{"formula": "(010)-oriented BaCaSn surface", "sg": "Pnma", "case": "slab thickness = 10.5 Å", "xc": "HISS", "CBM depth below vacuum [eV]": 2.32}
{"formula": "(100)-oriented PbTi₂O₅ surface", "sg": "Pmmn", "case": "slab thickness = 7.4 Å", "xc": "DFT (r2SCAN)", "CBM depth below vacuum [eV]": 2.92}
{"formula": "SnS", "sg": "P4/nmm", "case": "(001) surface, 17.2 Å film", "xc": "DFT (r2SCAN)", "CBM depth below vacuum [eV]": 3.59, "expt.": "SnS (Pnma): electron affinity = 3.65 eV (single crystal, 300 K, XPS and IPES)"}
{"formula": "(112̄0)-oriented KNaPH surface", "sg": "P3m1", "case": "slab thickness = 12.4 Å", "xc": "TM", "CBM depth below vacuum [eV]": 1.74}